First-principles data

r²SCAN-L gives a neutral Si monovacancy (VSi) (site 1 of 5) in orthorhombic GeSi8C3 [Pmm2] (24-site supercell) a density of states within about 0.4 eV of the Fermi level of 0.194 states/eV per atom.